{"formula": "amorphous SiO2 with an amorphous HfO2 overlayer", "case": "Hf atom (bonded to 6 O at 1.97 to 2.73 Å; 2.1 Å from the defect's centre; 4.8 Å into the amorphous HfO2 from the interface) at an O vacancy (charge +1; spin moment 1 μB; 5.5 Å into the amorphous HfO2 from the interface) in a stack", "xc": "PBEsol ΔSCF on HSE06 geometries", "remark": "atoms' shifts narrowly missed their lab check; one small model of the interface; the frozen core made Hf's shifts 21% too large in test molecules", "initial-state Hf 4f binding energy shift relative to the same atom in the defect-free structure [eV]": 0.23, "Hf 4f chemical shift due to final-state effects, relative to the same atom in the defect-free system [eV]": -0.35}